{"compound": "monoclinic AlVAs2I2", "space_group": "#8", "method": "PBE+D3(BJ)", "net spin moment [μB/atom]": 0.15}
{"compound": "tetragonal CdCoO3", "space_group": "#123", "system": "relaxed from P4/mbm", "method": "PW91", "net spin moment [μB/atom]": 0.47}